Formula  Symmetry  Functional  Interband ε2 at 0.5 eV  Interband ε2 at 0.75 eV  Interband ε2 at 1 eV  Interband ε2 at 1.25 eV  Interband ε2 at 1.5 eV  Interband ε2 at 2 eV
Ca2Ga3Al2  No. 12  DFT-r2SCAN  52  46  35  28  24  27